Computed values

Gd2Os (space group P-3m1, #164) by r2SCAN+rVV10 -> calculated electronic band gap 0.00 eV
CaSn4Te5 (space group I4/m, #87) by r2SCAN+rVV10 -> calculated electronic band gap 0.69 eV
Li3Cd3Sn (space group R-3m) by r²SCAN -> calculated electronic band gap 0.00 eV
LiAg3O2 (space group Ibam, #72) by HSE -> calculated electronic band gap 1.87 eV
lanthanum orthoantimonate (space group P21/c, #14) by DD-RSH-CAM with spin-orbit coupling -> calculated electronic band gap 6.54 eV
Gd3GaO6 (space group Cmc21, #36) by HSE -> calculated electronic band gap 5.31 eV
sodium disulfate (space group P-1, #2) by r²SCAN -> calculated electronic band gap 6.15 eV
Ca2PbAlF9 (space group P-1, #2) by r²SCAN -> calculated electronic band gap 6.46 eV
dolomite-type CaSn(BO3)2 by r²SCAN -> calculated electronic band gap 4.72 eV
Ba2CuO2Br (space group R-3m, #166) by DD-r2SCANH with spin-orbit coupling -> calculated electronic band gap 4.97 eV
As2Te2Se (space group R-3m) by HSE -> calculated electronic band gap 0.73 eV; vs expt.: As2Te2Se (amorphous): optical gap 0.83 eV (298 K, glass; edge at 15% transmission, 0.178 cm thick (absorption about 8 cm-1), optical transmission)
CuHg2AlS4 (space group I-42m, #121) by HSE -> calculated electronic band gap 1.48 eV
Mg2GaSbN4 (space group Pc, #7) by G0W0 with spin-orbit coupling -> calculated electronic band gap 3.26 eV
MgCdS2 (space group P-4m2, #115) by DD-r2SCANH with spin-orbit coupling -> calculated electronic band gap 3.92 eV
Ca26Hg(O2)27 (space group I4/mmm, #139) by HSE -> calculated electronic band gap 3.01 eV
potassium trisulfide (space group Cmc21, #36) by HSE -> calculated electronic band gap 2.36 eV